DFT results

compound; space group; case; method; remark; largest local spin magnetic moment μ_spin [Bohr magnetons]
BaCu3O4; Cmmm; +2.25% strain along the [001] axis, no transverse cell relaxation; r2SCAN-L; doubtful; 0.467